Calculated properties

formula	space group	theory	r2SCAN resistivity of a square wire of width 8 nm at room temperature [μΩ·cm]
CaPd2P2	I4/mmm	DFT-r2SCAN	20.0
Li2CuP	P6_3/mmc	DFT-r2SCAN	54.9
KIn4	I4/mmm	DFT-r2SCAN	35.9
La2PI	R-3m	DFT-r2SCAN	55.3